Simulation summary

crystal; functional; remark; result
glassy (ZnO)₀.₅₁(SiO₂)₀.₃(WO₃)₀.₁₉; r2SCAN+rVV10; a learned potential made the glass; "density 4.772 g/cm³; Young's modulus 57.2 GPa; mean coordination of the cations 4.31; mean bond length 1.846 Å; formation energy -2.23 eV/atom"
glassy (ZnO)₀.₅₈(SiO₂)₀.₃(WO₃)₀.₁₂; r2SCAN+rVV10; a learned potential made the glass; "density 4.637 g/cm³; Young's modulus 73.5 GPa; mean coordination of the cations 4.30; mean bond length 1.864 Å; formation energy -2.20 eV/atom"
glassy (Bi₂O₃)₀.₅₃₈(PbO)₀.₂₃₁(ZrO₂)₀.₀₉₂(TeO₂)₀.₁₃₈; r2SCAN+rVV10; a learned potential made the glass; "density 7.958 g/cm³; Young's modulus 40.2 GPa; mean coordination of the cations 4.93; mean bond length 2.253 Å; formation energy -1.42 eV/atom"
glassy Si₀.₅₉Mg₀.₃₅Y₀.₀₆O₀.₉₈₆N₀.₄₂₃; r2SCAN+rVV10; a learned potential made the glass; "density 2.998 g/cm³; Young's modulus 124 GPa; mean coordination of the cations 4.43; mean bond length 1.881 Å; formation energy -2.43 eV/atom"
amorphous As5Te55S40; r2SCAN+rVV10; a learned potential made the glass; "density 4.585 g/cm³; Young's modulus 16.9 GPa; mean coordination 2.19; mean bond length 2.544 Å; formation energy 0.111 eV/atom"
glassy (ZnO)₀.₆₃(WO₃)₀.₂(GeO₂)₀.₁₇; r2SCAN+rVV10; a learned potential made the glass; "density 5.654 g/cm³; Young's modulus 65.5 GPa; mean coordination of the cations 4.51; mean bond length 1.920 Å; formation energy -1.84 eV/atom"
melt-quenched amorphous Fe₈₄B₁₆; r2SCAN; a learned potential made the glass; "density 7.413 g/cm³; mean coordination 12.3; mean bond length 2.498 Å; formation energy 0.0520 eV/atom"
glassy As₆Sb₈Te₄₂Se₄₄; r2SCAN+rVV10; a learned potential made the glass; "density 5.200 g/cm³; Young's modulus 16.7 GPa; mean bond length 2.638 Å; formation energy 0.0387 eV/atom"
melt-quenched amorphous Co₄₈Fe₂₄Y₁₀B₁₈; r2SCAN; a learned potential made the glass; "density 7.313 g/cm³; mean bond length 2.545 Å; formation energy -0.0180 eV/atom"
glassy W₅₁B₃₉N₁₀; r2SCAN; a learned potential made the glass; "density 14.44 g/cm³; mean coordination 10.0; mean bond length 2.495 Å; formation energy 0.0223 eV/atom"
glassy Si₀.₇₅Zr₀.₂₅O₁.₃₃₃N₀.₄₄₄; r2SCAN+rVV10; a learned potential made the glass; "density 3.180 g/cm³; Young's modulus 101 GPa; mean coordination of the cations 4.38; mean bond length 1.797 Å; formation energy -2.56 eV/atom"
melt-quenched amorphous Fe₆₀Y₁₉Si₇B₁₄; r2SCAN; a learned potential made the glass; "density 6.120 g/cm³; mean bond length 2.687 Å; formation energy -0.0253 eV/atom"
amorphous Fe77B13Co10; r2SCAN; a learned potential made the glass; "density 7.554 g/cm³; mean coordination 12.4; mean bond length 2.511 Å; formation energy 0.0597 eV/atom"
glassy Ge₂₂As₁₉S₅₉; a learned potential; -; "density 2.836 g/cm³; number density 34.77 atoms/nm³; mean coordination 2.633"
amorphous Co80P20; r2SCAN; a learned potential made the glass; "density 8.122 g/cm³; mean coordination 12.1; mean bond length 2.484 Å; formation energy -0.0968 eV/atom"
glassy (HfO₂)₀.₈₉(Lu₂O₃)₀.₀₄₇(SrO)₀.₀₆₃; r2SCAN+rVV10; a learned potential made the glass; "density 9.091 g/cm³; Young's modulus 138 GPa; mean coordination of the cations 6.36; mean bond length 2.150 Å; formation energy -3.73 eV/atom"
glassy (SiO₂)₀.₆₆(GeO₂)₀.₂₄(CaO)₀.₁; r2SCAN+rVV10; a learned potential made the glass; "density 2.762 g/cm³; Young's modulus 57.7 GPa; mean coordination of the cations 4.18; mean bond length 1.756 Å; formation energy -2.69 eV/atom"
glassy (SiO₂)₀.₈₂₄(B₂O₃)₀.₁₇₆; r2SCAN+rVV10; a learned potential made the glass; "density 2.128 g/cm³; Young's modulus 52.8 GPa; mean coordination of the cations 3.69; mean bond length 1.558 Å; formation energy -2.85 eV/atom"
glassy Si₀.₆₈Al₀.₁₉Ca₀.₁₃O₀.₈₈₇N₀.₅₉₂; r2SCAN+rVV10; a learned potential made the glass; "density 2.790 g/cm³; Young's modulus 134 GPa; mean coordination of the cations 4.35; mean bond length 1.853 Å; formation energy -2.25 eV/atom"
amorphous As40Te50Se10; r2SCAN+rVV10; a learned potential made the glass; "density 5.255 g/cm³; Young's modulus 19.9 GPa; mean coordination 2.48; mean bond length 2.625 Å; formation energy 0.0931 eV/atom"
glassy (HfO₂)₀.₅₂(SiO₂)₀.₂₈(BaO)₀.₂; r2SCAN+rVV10; a learned potential made the glass; "density 6.452 g/cm³; Young's modulus 87.4 GPa; mean coordination of the cations 5.83; mean bond length 2.202 Å; formation energy -3.45 eV/atom"
glassy Ge₉Si₆Se₈₅; a learned potential; -; "density 3.872 g/cm³; number density 30.95 atoms/nm³; mean coordination 2.301"
amorphous As24Si11.5Sb11S53.5; a learned potential; -; "density 2.991 g/cm³; number density 34.80 atoms/nm³; mean coordination 2.593"
amorphous Si67B23P10 oxide; r2SCAN+rVV10; a learned potential made the glass; "density 2.151 g/cm³; Young's modulus 49.8 GPa; mean coordination of the cations 3.78; mean bond length 1.565 Å; formation energy -2.79 eV/atom"